HISS predicts that a Si vacancy near the interface of SiO2 on 4H-SiC(11-20) (3.8 Å into the 4H-SiC from interface 2, at a site bonded to 4 C) (remark: one site in one model; a metastable level in HSE06; the defect moves or rebonds away from this site; the same calculation in HSE06 missed its lab check) has a transition level above valence band of 4H-SiC (+1/-1) of 2.18 eV.
RPBE//rev-vdW-DF2 predicts that CHNH2(ads) → CHNH(ads) + H(ads) on IrAl(110) with mixed Al/Ir termination (remark: not checked against measurements) has a reaction energy (each species adsorbed separately) of 0.02 eV.
rev-vdW-DF2 gives SiClCH2CHCH2(ads) → SiCH2CHCH2(ads) + Cl(ads) on NiSi(111) with mixed Ni/Si termination (remark: this method missed its lab check; the surface itself rearranges) an activation barrier from the adsorbed reactant of 0.27 eV.
r²SCAN+rVV10 gives wurtzite GaN with Mg on 33.3% of the cation sites and Nb on 16.7% of the cation sites (stress-free, one quasi-random Ga24Mg16Nb8N48 cell) a density of 4.915 g/cm³, an effective polar phonon frequency (perpendicular to c) of 515 cm-1 and an effective polar phonon frequency (along c) of 464 cm-1.
B3LYP-D4/C-PCM with no outer waters predicts that [Ge(C6H4O7)(OH)2(H2O)]²⁻(aq) (octahedral, singlet, ligand bound by 1 alcohol O and 2 carboxyl O; ligand, in any protonation state: citrate) has a O-H bond length of the most positive H of 0.972 Å, a zero-point energy of 418.7 kJ/mol and a coordination number of Ge of 6.
r²SCAN+rVV10 gives a free-standing (001) film of 6 cation layers cut from anatase (I41/amd) TiO2 (2×2 cell, with 1 H2O taken up on each face per 57 Å² cell) (remark: not checked against measurements; sensitive to the arrangement of H; the k-mesh can miss a band edge) an electron affinity (from the bulk band edge, mean of both faces) of 4.54 eV.
HSE06 (partly with r²SCAN force constants) + T-matrix and Boltzmann transport gives Cr at an interstitial site in cubic BAs (F-43m) (neutral) (remark: the same calculation in r2SCAN missed its lab check; from a small supercell, whose images affect the defect strongly) a lattice thermal conductivity at 300 K (1e17 defects/cm³) of 1550 W/(m K), a lattice thermal conductivity at 300 K (1e18 defects/cm³) of 1140 W/(m K), a lattice thermal conductivity at 300 K (1e19 defects/cm³) of 407 W/(m K), a lattice thermal conductivity at 300 K (1e20 defects/cm³) of 125 W/(m K) and a lattice thermal conductivity at 300 K (1e21 defects/cm³) of 50.8 W/(m K).
HISS gives the O-site N dopant in a-InGaZnO4 (270 K/ps quench) (at an O site originally bonded to Ga at 1.84 Å, Zn at 1.98 Å, Zn at 2.15 Å, In at 2.20 Å) (remark: a learned potential made the glass; not checked against measurements, and a related check on crystals missed; one site in one model) a reaction energy of filling the O vacancy (negative if favourable) (from ½N2, charge 0 when empty and -1 when filled, Fermi level at the conduction band minimum) of -0.82 eV and a reaction energy of filling the O vacancy (negative if favourable) (from ½N2, charge +2 when empty and -1 when filled, Fermi level at the conduction band minimum) of -2.50 eV.
LAK on r²SCAN geometries gives an O atom (neighbours Ga at 1.86 Å (which has 5 O), Ga at 1.89 Å (6 O), In at 2.12 Å (5 O); 3.18 Å from the defect) at an O vacancy (charge +1; the missing O was bonded to 1 In and 2 Ga; nearest metals Ga at 2.0 Å, In at 2.1 Å, Ga at 2.6 Å, Ga at 2.9 Å and In at 3.6 Å) in amorphous In-Ga oxide (In:Ga = 2:1) (remark: a learned potential made the glass; the structure isn't a minimum in HSE06; it may ionize in a larger cell; this form is never the stable one in HSE06) a net s spin on the atom (in its PAW sphere) of 0.007 electrons and a net p spin on the atom (in its PAW sphere) of 0.044 electrons.
RPBE gives C (Fd-3m) (under a constant hydrostatic pressure of 4 GPa) a lattice constant a of 3.577 Å. In the lab, C (diamond, Fd-3m) at ambient pressure shows a = 3.567 Å (298 K, natural specimen, X-ray diffraction).
r²SCAN+rVV10 predicts that polar orthorhombic (Pca21) ZrO2 with Ce on 6.25% of the cation sites ((111) film at -2% biaxial strain, one quasi-random Zr30Ce2O64 cell) has an effective coordination number of Ce of 6.8, a mean bond length of Ce of 2.255 Å, an effective coordination number of Zr of 6.8, a mean bond length of Zr of 2.135 Å, an effective coordination number of O of 3.4 and a mean bond length of O of 2.139 Å.
LAK on r²SCAN geometries gives an In atom (bonded to 5 O; 2.26 Å from the defect) at an O vacancy holding one H (charge -1; as H on metal; the missing O was bonded to 4 In; nearest metals In at 2.2 Å, In at 2.2 Å, In at 2.2 Å, In at 2.3 Å and In at 3.6 Å) in amorphous In-Ga-Zn oxide (In:Ga:Zn = 10:1:1) (remark: such values missed their lab check, which had only other elements; a learned potential made the glass; it may ionize in a larger cell; metals trap two of the electrons, and in HSE06 such forms are almost never as stable as charge +1) a quadrupole coupling C_Q of ¹¹⁵In of -221 MHz.
RPBE ΔSCF on r²SCAN+rVV10 geometries gives a C atom (in C4H9S; bonded to 2 H, C and S) of reacted BuSH (split into C4H9S (on W) and H (on W)) on bare W(110) (coverage 0.88 per nm²) (remark: not checked against measurements; other products may be lower) a core-level C 1s binding-energy shift (relative to C bonded to 2 H, C and S in gaseous BuSH, after adding the adsorbate-free surface's work function) of -1.60 eV.
detailed balance with unit sticking on rev-vdW-DF2 gives cyclo[CH2CH2CH2CHCH] adsorbed on Co/Si-terminated CoSi2(110) (remark: this method missed its lab check on binding energies) a log10 of the desorption rate constant in s⁻¹ (200 °C) of 4.0, a log10 of the desorption rate constant in s⁻¹ (300 °C) of 6.5 and a log10 of the desorption rate constant in s⁻¹ (400 °C) of 8.1.
HSE06 predicts that H diffusing interstitially in polar orthorhombic HfO2 (Pca2_1) (path: the lowest for long-range travel along one line, charge +1) (remark: not checked against measurements) has a migration barrier of 0.83 eV.
r²SCAN+rVV10 predicts that CO substituting for N in freestanding monolayer h-BN (remark: depends on the cell's size; not checked against measurements) has a formation energy when neutral (from graphite, O2 gas and N2 gas) of 3.14 eV.
r2SCAN gives an O atom (bonded to 2 In and 2 Zn; 2.79 Å from the defect) at interstitial H (charge -1; as H on metal; nearest metals Zn at 1.6 Å, Zn at 1.7 Å, In at 3.0 Å, Zn at 3.3 Å and In at 3.4 Å) in non-crystalline In-Zn oxide of metal composition In:Zn = 2:1 (remark: such values missed their lab check; a learned potential made the glass; usually not the lowest form at this charge) a quadrupole coupling C_Q of ¹⁷O of -0.57 MHz and a field-gradient asymmetry η of 0.87.
r²SCAN+rVV10 gives the reaction O-H* + Ta(NtBu)(NMe2)3 → O-Ta(NtBu)(NMe2)2* + HNMe2 (Ta(NtBu)(NMe2)3 = (tert-butylimido)tris(dimethylamido)tantalum) on amorphous SiO2 with 4.1 OH per nm² (1.45 nm² cell) (remark: one patch of a glass that a learned potential made; the saddle may be that of another motion; the slab has a lower form) a Bader charge of the reacting O atom at the transition state of -1.57 e, a Bader charge of the reacting H atom at the transition state of 0.52 e, a Bader charge of the reacting Ta atom at the transition state of 2.46 e and a Bader charge of the reacting N atom at the transition state of -1.22 e.
r²SCAN+rVV10//rev-vdW-DF2 predicts that the decomposition step of surface-bound cyclic CH2CH2CH2CH2CH to cyclic CH2CH2CH2CHCH plus adsorbed H on Ir(111) (remark: not checked against measurements) has a reaction energy (each species adsorbed separately) of -0.51 eV.
PBEsol ΔSCF on r²SCAN+rVV10 geometries predicts that an N atom (in C2H5N; bonded to 2 C, and to 2 Mo of the surface) of the adsorbed product of the step NMe2* → MeN=CH2* + H* (earlier: NMe2 is adsorbed alone) on clean (110) surface of molybdenum (coverage 0.89 per nm²) (remark: its lab check passed, but had no case like this; the product may have lower forms) has a core-level N 1s binding energy (from the Fermi level, calibrated to one measured line) of 398.62 eV.
r²SCAN-D4//ωB97X-D3(BJ) predicts that gaseous NbH3 (name: niobium trihydride) (remark: not checked against measurements; a structure keeps a stray imaginary mode) has a vertical ionization energy of 8.34 eV, an adiabatic ionization energy of 8.12 eV, a vertical electron affinity of 1.27 eV and an adiabatic electron affinity of 1.44 eV.
B2GP-PLYP-D3(BJ)//ωB97X-D3(BJ) gives gaseous Mo(CO)4(NMe3) (name: tetracarbonyl(trimethylamine)molybdenum) (remark: not checked against measurements) a vertical ionization energy of 7.63 eV, an adiabatic ionization energy (the cation is rearranged) of 7.34 eV, a vertical electron affinity of 0.82 eV, an adiabatic electron affinity of 1.08 eV and an anion vertical detachment energy of 1.39 eV.
ωB97M-V/SMD//B3LYP-D4 gives silicon oxidation by aqueous HOCl in the cluster approximation (Si-Si bond of Si(SiH3)F2-SiH3) (3 further explicit waters, etchant at 1 mol/L, multistep oxidation) (remark: this method missed its lab check) an electronic energy of the reactant complex relative to the separated reactants of -33.8 kJ/mol, an electronic energy of the first transition state relative to the separated reactants (Si-O forms and H transfer) of -16.4 kJ/mol, an electronic energy of the intermediate relative to the separated reactants (adduct) of -25.2 kJ/mol, an electronic energy of the second transition state relative to the separated reactants (Si-O forms, Si-Si breaks and O-Cl breaks) of 5.1 kJ/mol and an electronic energy of the product complex relative to the separated reactants of -531.2 kJ/mol.
ωB97M-V//ωB97X-D3(BJ) predicts that gaseous ReOBr⁻ (doublet, anion of: bromooxorhenium) has an electronic energy of the quartet relative to the doublet of 0.16 eV.
HSE06 predicts that a substitutional Al impurity at the Zr site in HfZrO4 (Pc) (an ordered alloy, in its lowest form at each charge) (remark: not checked against measurements) has a change in formation energy at a hydrostatic volume change of -1.5% (charge -1, Fermi level at the valence band top) of -53 meV, a change in formation energy at a hydrostatic volume change of +1.5% (charge -1, Fermi level at the valence band top) of 37 meV, a change in formation energy at +2% biaxial strain in the (001) plane (charge -1, Fermi level at the valence band top) of -6 meV, a change in formation energy at -1% strain under uniaxial stress along [100] (charge -1, Fermi level at the valence band top) of -6 meV and a change in formation energy at +1% strain under uniaxial stress along [100] (charge -1, Fermi level at the valence band top) of -13 meV.
r²SCAN + SOC gives CaGaN (P4/nmm) (r2SCAN structure) a product ρλ of resistivity and mean free path (constant mean free path, along a) of 18.5 ×10⁻¹⁶ Ω m², a product ρλ of resistivity and mean free path (constant mean free path, along c) of 99.2 ×10⁻¹⁶ Ω m² and a product ρλ of resistivity and mean free path (constant mean free path, from the conductivity's mean over directions) of 25.3 ×10⁻¹⁶ Ω m².
RPBE predicts that a three-coordinated Si dangling-bond site (all three neighbours Si) near the interface of HfO2/SiO2 on a Si(001) substrate (0.6 Å into the Si from interface 4, the lower (001) face of Si against SiO2, total charge 0, reaction: Si• + NH3 → Si-NH2 + H) (remark: one path at one site in one model; the released atom ends up bonded, not free; the bonds that change differ from those named; the products have a lower arrangement; not checked against measurements) has an energy of the final state relative to the neutral dangling bond alone and NH3 in the gas of 1.67 eV.
r²SCAN+rVV10 with HSE06 band edges gives interstitial H in α-GeSe (Pnma) (with the pure elements as reservoirs) (remark: not checked against measurements) a formation energy with Fermi level in mid gap of 0.64 eV and a most stable charge with Fermi level in mid gap of 1 e.
HSE06 predicts that P21/c HfO2 co-doped with 12.5% Al and 6.25% Ce on the cation sublattice, charge-compensated by vacancies on 3.12% of O sites (stress-free, one quasi-random Hf26Al4Ce2O62 cell) has a mean static permittivity (at fixed strain) of 18.0, a lowest principal static permittivity (at fixed strain) of 15.9, a middle principal static permittivity (at fixed strain) of 18.1 and a highest principal static permittivity (at fixed strain) of 20.1.
r2SCAN gives a PKA on the Ge sublattice of Ge (Fd-3m) (bonded to 4 Ge, 144-atom cell at 0 K, kicked along [-1 0.19 0], 47° from pointing at a bonded neighbour, on a line that passes 1.5 Å from the Ge atom 4.5 Å ahead, one trajectory after a recoil of 20.6 eV) (remark: not checked against measurements) an energy stored in the relaxed damage of 6.12 eV.
PBE0-D3(BJ)/SMD//B3LYP-D4 gives the solution-phase reaction CH3C(O)OOH + SiH2(OH)(SnH3) → CH3COOH + SiH2(OH)(OSnH3) (solvent: water) (undissociated molecules at 1 mol/L in pure water, no explicit solvent) (remark: checked against only a few measurements) a Gibbs energy of reaction at 25 °C of -436.7 kJ/mol.
HSE06 predicts that a substitutional Al impurity at the Y site complexed with H at an interstitial site in bixbyite Y2O3 (in its lowest form at each charge) (remark: the pair may not be bound; not checked against measurements) has a transition level above valence band (+1/-1) of 3.81 eV, a pressure coefficient of the transition level's height above the valence band (+1/-1) of -13 meV/GPa and a pressure coefficient of the transition level's depth below the conduction band (+1/-1) of 42 meV/GPa.